Q: What does r²SCAN + T-matrix and Boltzmann transport give for the point defect Hᵢ in beta-SiC ([defect] = 1×10²⁰ cm⁻³, q = +1, ignoring scattering from mobile carriers) (remark: this method missed its lab check on dopants that give free carriers; the defect's scattering is probably a little low; rough, as an atom is too loosely held to be harmonic; its structure depends on the supercell's size)?
A: The mean phonon-defect scattering rate τ⁻¹ at 2 THz from the force-constant perturbation V_K alone is 35 ns⁻¹, the mean phonon-defect scattering rate τ⁻¹ at 3 THz from the force-constant perturbation V_K alone is 95 ns⁻¹, the mean phonon-defect scattering rate τ⁻¹ at 4 THz from the force-constant perturbation V_K alone is 27 ns⁻¹, the mean phonon-defect scattering rate τ⁻¹ at 6 THz from the force-constant perturbation V_K alone is 110 ns⁻¹, the mean phonon-defect scattering rate τ⁻¹ at 8 THz from the force-constant perturbation V_K alone is 37 ns⁻¹ and the mean phonon-defect scattering rate τ⁻¹ at 12 THz from the force-constant perturbation V_K alone is 63 ns⁻¹.

Q: What does r²SCAN + T-matrix and Boltzmann transport give for the point defect Fe_Ga in beta-Ga₂O₃ (space group C2/m) (octahedral Ga site, charge +2, 3 unpaired electrons, no free-carrier scattering, 1e20 defects/cm³) (remark: this method missed its lab check on dopants that give free carriers; the defect's scattering is probably a little low; leaves out scattering by the defect's spin or reorientation; the change in the bonds probably reaches beyond the atoms calculated)?
A: The mean phonon-defect scattering rate τ⁻¹ at 1.5 THz from the force-constant perturbation V_K alone is 2.5 ns⁻¹, the mean phonon-defect scattering rate τ⁻¹ at 2 THz from the force-constant perturbation V_K alone is 8.8 ns⁻¹, the mean phonon-defect scattering rate τ⁻¹ at 3 THz from the force-constant perturbation V_K alone is 38 ns⁻¹, the mean phonon-defect scattering rate τ⁻¹ at 4 THz from the force-constant perturbation V_K alone is 62 ns⁻¹ and the mean phonon-defect scattering rate τ⁻¹ at 6 THz from the force-constant perturbation V_K alone is 72 ns⁻¹.

Task: estimate the r²SCAN + T-matrix and Boltzmann transport result for the point defect Pᵢ in zinc-blende GaAs ([defect] = 1×10²⁰ cm⁻³, q = +1, ignoring scattering from mobile carriers) (remark: this method missed its lab check on dopants that give free carriers; the defect's scattering is probably a little low).
Answer: mean phonon-defect scattering rate τ⁻¹ at 0.5 THz from the force-constant perturbation V_K alone 0.43 ns⁻¹, mean phonon-defect scattering rate τ⁻¹ at 1 THz from the force-constant perturbation V_K alone 18 ns⁻¹, mean phonon-defect scattering rate τ⁻¹ at 1.5 THz from the force-constant perturbation V_K alone 93 ns⁻¹, mean phonon-defect scattering rate τ⁻¹ at 2 THz from the force-constant perturbation V_K alone 75 ns⁻¹, mean phonon-defect scattering rate τ⁻¹ at 3 THz from the force-constant perturbation V_K alone 67 ns⁻¹ and mean phonon-defect scattering rate τ⁻¹ at 4 THz from the force-constant perturbation V_K alone 25 ns⁻¹

Task: estimate the HSE06 (partly with r²SCAN force constants) + T-matrix and Boltzmann transport result for the point defect Zn_Mg in periclase (MgO) (with 1 × 10²⁰ cm⁻³ of charge-neutral defects) (remark: the same calculation in r2SCAN missed its lab check).
Answer: mean phonon-defect scattering rate τ⁻¹ at 2 THz from the force-constant perturbation V_K alone 0.016 ns⁻¹, mean phonon-defect scattering rate τ⁻¹ at 3 THz from the force-constant perturbation V_K alone 0.078 ns⁻¹, mean phonon-defect scattering rate τ⁻¹ at 4 THz from the force-constant perturbation V_K alone 0.24 ns⁻¹, mean phonon-defect scattering rate τ⁻¹ at 6 THz from the force-constant perturbation V_K alone 1.5 ns⁻¹, mean phonon-defect scattering rate τ⁻¹ at 8 THz from the force-constant perturbation V_K alone 23 ns⁻¹ and mean phonon-defect scattering rate τ⁻¹ at 12 THz from the force-constant perturbation V_K alone 14 ns⁻¹

Q: What does PBEsol (partly with r²SCAN force constants) + T-matrix and Boltzmann transport give for the point defect Sn_Al in alpha-Al₂O₃ ([defect] = 1×10²⁰ cm⁻³, q = -1, ignoring scattering from mobile carriers) (remark: the same calculation in r2SCAN missed its lab check on dopants that give free carriers; the defect's scattering is probably a little low)?
A: The mean phonon-defect scattering rate τ⁻¹ at 2 THz from the force-constant perturbation V_K alone is 0.84 ns⁻¹, the mean phonon-defect scattering rate τ⁻¹ at 3 THz from the force-constant perturbation V_K alone is 4.1 ns⁻¹, the mean phonon-defect scattering rate τ⁻¹ at 4 THz from the force-constant perturbation V_K alone is 14 ns⁻¹, the mean phonon-defect scattering rate τ⁻¹ at 6 THz from the force-constant perturbation V_K alone is 160 ns⁻¹, the mean phonon-defect scattering rate τ⁻¹ at 8 THz from the force-constant perturbation V_K alone is 160 ns⁻¹ and the mean phonon-defect scattering rate τ⁻¹ at 12 THz from the force-constant perturbation V_K alone is 220 ns⁻¹.

Q: What does PBEsol (partly with r²SCAN force constants) + T-matrix and Boltzmann transport give for Li on Ga's site in wurtzite GaN (space group P63mc) (charge -2, no free-carrier scattering, 1e20 defects/cm³) (remark: the same calculation in r2SCAN missed its lab check on dopants that give free carriers; the defect's scattering is probably a little low)?
A: The mean phonon-defect scattering rate τ⁻¹ at 1 THz from the force-constant perturbation V_K alone is 0.066 ns⁻¹, the mean phonon-defect scattering rate τ⁻¹ at 1.5 THz from the force-constant perturbation V_K alone is 0.34 ns⁻¹, the mean phonon-defect scattering rate τ⁻¹ at 2 THz from the force-constant perturbation V_K alone is 1.2 ns⁻¹, the mean phonon-defect scattering rate τ⁻¹ at 3 THz from the force-constant perturbation V_K alone is 11 ns⁻¹, the mean phonon-defect scattering rate τ⁻¹ at 4 THz from the force-constant perturbation V_K alone is 90 ns⁻¹ and the mean phonon-defect scattering rate τ⁻¹ at 6 THz from the force-constant perturbation V_K alone is 67 ns⁻¹.

Task: estimate the HSE06 (partly with r²SCAN force constants) + T-matrix and Boltzmann transport result for boron at the zinc position in B4 ZnO (q = +1, defect density 1×10²⁰ cm⁻³, without phonon-carrier scattering) (remark: the same calculation in r2SCAN missed its lab check on dopants that give free carriers; the defect's scattering is probably a little low).
Answer: mean phonon-defect scattering rate τ⁻¹ at 1.5 THz from the force-constant perturbation V_K alone 1.5 ns⁻¹, mean phonon-defect scattering rate τ⁻¹ at 2 THz from the force-constant perturbation V_K alone 4.3 ns⁻¹, mean phonon-defect scattering rate τ⁻¹ at 3 THz from the force-constant perturbation V_K alone 41 ns⁻¹ and mean phonon-defect scattering rate τ⁻¹ at 4 THz from the force-constant perturbation V_K alone 65 ns⁻¹

Q: What does HSE06 (partly with r²SCAN force constants) + T-matrix and Boltzmann transport give for the point defect Al_Ge in zinc-blende Ge₀.₅Si₀.₅ (space group F4̄3m) (ordered model, q = -1, n_def = 1×10²⁰ cm⁻³, without phonon-carrier scattering) (remark: the same calculation in r2SCAN missed its lab check on dopants that give free carriers; the real, disordered material conducts heat much less well)?
A: The mean phonon-defect scattering rate τ⁻¹ at 0.5 THz from the force-constant perturbation V_K alone is 0.0028 ns⁻¹, the mean phonon-defect scattering rate τ⁻¹ at 1 THz from the force-constant perturbation V_K alone is 0.044 ns⁻¹, the mean phonon-defect scattering rate τ⁻¹ at 1.5 THz from the force-constant perturbation V_K alone is 0.24 ns⁻¹, the mean phonon-defect scattering rate τ⁻¹ at 2 THz from the force-constant perturbation V_K alone is 1.1 ns⁻¹, the mean phonon-defect scattering rate τ⁻¹ at 3 THz from the force-constant perturbation V_K alone is 26 ns⁻¹ and the mean phonon-defect scattering rate τ⁻¹ at 4 THz from the force-constant perturbation V_K alone is 18 ns⁻¹.

Task: estimate the PBEsol (partly with r²SCAN force constants) + T-matrix and Boltzmann transport result for the point defect La_C in cubic diamond (C) ([defect] = 1×10²⁰ cm⁻³, q = -1, ignoring scattering from mobile carriers) (remark: the same calculation in r2SCAN missed its lab check on dopants that give free carriers; from a small supercell, whose images affect the defect strongly).
Answer: mean phonon-defect scattering rate τ⁻¹ at 4 THz from the force-constant perturbation V_K alone 2.7 ns⁻¹, mean phonon-defect scattering rate τ⁻¹ at 6 THz from the force-constant perturbation V_K alone 20 ns⁻¹, mean phonon-defect scattering rate τ⁻¹ at 8 THz from the force-constant perturbation V_K alone 140 ns⁻¹, mean phonon-defect scattering rate τ⁻¹ at 12 THz from the force-constant perturbation V_K alone 280 ns⁻¹, mean phonon-defect scattering rate τ⁻¹ at 16 THz from the force-constant perturbation V_K alone 170 ns⁻¹ and mean phonon-defect scattering rate τ⁻¹ at 24 THz from the force-constant perturbation V_K alone 150 ns⁻¹

Q: What does HSE06 (partly with r²SCAN force constants) + T-matrix and Boltzmann transport give for the point defect H_As in zinc-blende InAs (q = +2, H relaxed into a vacancy–H_i-like complex, phonon–electron scattering omitted, n_def = 1 × 10^20 cm^-3) (remark: the same calculation in r2SCAN missed its lab check on dopants that give free carriers; the defect's scattering is probably a little low)?
A: The mean phonon-defect scattering rate τ⁻¹ at 0.5 THz from the force-constant perturbation V_K alone is 0.65 ns⁻¹, the mean phonon-defect scattering rate τ⁻¹ at 1 THz from the force-constant perturbation V_K alone is 36 ns⁻¹, the mean phonon-defect scattering rate τ⁻¹ at 1.5 THz from the force-constant perturbation V_K alone is 86 ns⁻¹ and the mean phonon-defect scattering rate τ⁻¹ at 2 THz from the force-constant perturbation V_K alone is 89 ns⁻¹.

Task: estimate the r²SCAN + T-matrix and Boltzmann transport result for P on Al's site in wurtzite AlN (space group P63mc) (neutral, 1e20 defects/cm³) (remark: this method missed its lab check).
Answer: mean phonon-defect scattering rate τ⁻¹ at 2 THz from the force-constant perturbation V_K alone 2.5 ns⁻¹, mean phonon-defect scattering rate τ⁻¹ at 3 THz from the force-constant perturbation V_K alone 23 ns⁻¹, mean phonon-defect scattering rate τ⁻¹ at 4 THz from the force-constant perturbation V_K alone 180 ns⁻¹, mean phonon-defect scattering rate τ⁻¹ at 6 THz from the force-constant perturbation V_K alone 120 ns⁻¹, mean phonon-defect scattering rate τ⁻¹ at 8 THz from the force-constant perturbation V_K alone 110 ns⁻¹ and mean phonon-defect scattering rate τ⁻¹ at 12 THz from the force-constant perturbation V_K alone 120 ns⁻¹

Q: What does PBEsol (partly with r²SCAN force constants) + T-matrix and Boltzmann transport give for the point defect Y_Sn in rutile SnO₂ ([defect] = 1×10²⁰ cm⁻³, q = -1, ignoring scattering from mobile carriers) (remark: the same calculation in r2SCAN missed its lab check on dopants that give free carriers; the defect's scattering is probably a little low)?
A: The mean phonon-defect scattering rate τ⁻¹ at 1.5 THz from the force-constant perturbation V_K alone is 1.2 ns⁻¹, the mean phonon-defect scattering rate τ⁻¹ at 2 THz from the force-constant perturbation V_K alone is 69 ns⁻¹, the mean phonon-defect scattering rate τ⁻¹ at 3 THz from the force-constant perturbation V_K alone is 36 ns⁻¹, the mean phonon-defect scattering rate τ⁻¹ at 4 THz from the force-constant perturbation V_K alone is 29 ns⁻¹, the mean phonon-defect scattering rate τ⁻¹ at 6 THz from the force-constant perturbation V_K alone is 66 ns⁻¹ and the mean phonon-defect scattering rate τ⁻¹ at 8 THz from the force-constant perturbation V_K alone is 35 ns⁻¹.

Task: estimate the HSE06 (partly with r²SCAN force constants) + T-matrix and Boltzmann transport result for the point defect La_Ga in zinc-blende GaP (space group F4̄3m) (with 1 × 10²⁰ cm⁻³ of charge-neutral defects) (remark: the same calculation in r2SCAN missed its lab check; from a small supercell, whose images affect the defect strongly).
Answer: mean phonon-defect scattering rate τ⁻¹ at 0.5 THz from the force-constant perturbation V_K alone 0.17 ns⁻¹, mean phonon-defect scattering rate τ⁻¹ at 1 THz from the force-constant perturbation V_K alone 6.2 ns⁻¹, mean phonon-defect scattering rate τ⁻¹ at 1.5 THz from the force-constant perturbation V_K alone 440 ns⁻¹, mean phonon-defect scattering rate τ⁻¹ at 2 THz from the force-constant perturbation V_K alone 41 ns⁻¹ and mean phonon-defect scattering rate τ⁻¹ at 3 THz from the force-constant perturbation V_K alone 79 ns⁻¹

Q: What does r²SCAN + T-matrix and Boltzmann transport give for the point defect O_As in cubic BAs (space group F4̄3m) (off-centre O configuration, q = +1, n_def = 1 × 10^20 cm^-3, phonon–electron scattering omitted) (remark: this method missed its lab check on dopants that give free carriers)?
A: The mean phonon-defect scattering rate τ⁻¹ at 1.5 THz from the force-constant perturbation V_K alone is 1.3 ns⁻¹, the mean phonon-defect scattering rate τ⁻¹ at 2 THz from the force-constant perturbation V_K alone is 5.1 ns⁻¹, the mean phonon-defect scattering rate τ⁻¹ at 3 THz from the force-constant perturbation V_K alone is 120 ns⁻¹, the mean phonon-defect scattering rate τ⁻¹ at 4 THz from the force-constant perturbation V_K alone is 120 ns⁻¹, the mean phonon-defect scattering rate τ⁻¹ at 6 THz from the force-constant perturbation V_K alone is 85 ns⁻¹ and the mean phonon-defect scattering rate τ⁻¹ at 8 THz from the force-constant perturbation V_K alone is 88 ns⁻¹.

Task: estimate the HSE06 (partly with r²SCAN force constants) + T-matrix and Boltzmann transport result for the point defect As_N in BN (space group F4̄3m) (with 1 × 10²⁰ cm⁻³ of charge-neutral defects) (remark: the same calculation in r2SCAN missed its lab check).
Answer: mean phonon-defect scattering rate τ⁻¹ at 3 THz from the force-constant perturbation V_K alone 0.024 ns⁻¹, mean phonon-defect scattering rate τ⁻¹ at 4 THz from the force-constant perturbation V_K alone 0.078 ns⁻¹, mean phonon-defect scattering rate τ⁻¹ at 6 THz from the force-constant perturbation V_K alone 0.45 ns⁻¹, mean phonon-defect scattering rate τ⁻¹ at 8 THz from the force-constant perturbation V_K alone 1.7 ns⁻¹, mean phonon-defect scattering rate τ⁻¹ at 12 THz from the force-constant perturbation V_K alone 12 ns⁻¹ and mean phonon-defect scattering rate τ⁻¹ at 16 THz from the force-constant perturbation V_K alone 66 ns⁻¹